Relaxed structures from a DFT study of the gas-phase silylation RhCl(PF3)2 + SiHCl3 → Rh(SiCl3)(PF3)2 + HCl

They can include metastable forms and fragments. Learned potentials proposed many of the starting structures.

An intermediate (4 Cl, 6 F, 1 H, 2 P, 1 Rh and 1 Si atoms, singlet), relaxed in ωB97X-D3(BJ):
15
pbc="F F F"
Rh 0.504 0.259 -0.184
Cl 2.689 -0.528 -0.188
F 0.069 -2.067 -2.435
P 0.304 -0.55 -2.268
F -0.794 0.013 -3.201
F 1.529 -0.351 -3.186
F 0.882 0.227 3.061
P 0.92 1.158 1.829
F 0.044 2.331 2.332
F 2.312 1.801 2.005
Cl -0.949 -2.421 1.153
Si -1.472 -0.572 0.461
H -0.734 1.193 -0.386
Cl -2.878 -0.868 -0.988
Cl -2.426 0.376 1.996

An intermediate (4 Cl, 6 F, 1 H, 2 P, 1 Rh and 1 Si atoms, singlet), relaxed in ωB97X-D3(BJ):
15
pbc="F F F"
Rh -0.433 -0.649 -0.44
Cl -1.457 -0.422 -2.483
F 1.783 -2.067 1.25
P 0.604 -1.061 1.412
F 1.349 0.066 2.166
F -0.13 -1.74 2.591
F 1.992 -0.945 -2.687
P 1.428 0.009 -1.604
F 1.306 1.311 -2.418
F 2.741 0.319 -0.825
Cl -0.484 2.697 0.052
Si -1.613 1.039 0.47
H -1.842 -0.939 0.257
Cl -1.774 0.992 2.509
Cl -3.47 1.391 -0.25
